Simulation summary

Compound & Space group & Case & Theory & Energy barrier for dissociating gaseous NH$_3$ on the surface from a machine learning force field (MLFF), with structures optimised by the same model [eV] & Activation energy for NH$_3$* dissociation (ML potential energies and geometries) [eV] \\
\hline
ScCo$_2$Si$_2$ & No. 139 & (001) face & PET-MAD (on structures that it relaxed, not DFT) & 0.00 & 0.90 \\
LaZrGe & I4/mmm & (001) surface & PET-MAD (on structures that it relaxed, not DFT) & 0.07 & 0.71 \\
ScNiAl2 & Cmcm & (010) surface & PET-MAD (on structures that it relaxed, not DFT) & 0.00 & 0.78 \\
CaNi$_3$Zn$_2$ & No. 191 & (10$\bar{1}$0) face & PET-MAD (on structures that it relaxed, not DFT) & 0.00 & 0.44 \\